DFT results

RuOF2 (space group Immm, #71) / hybrid DFT (HSE06) / theoretical monolayer bandgap Eg 2.29 eV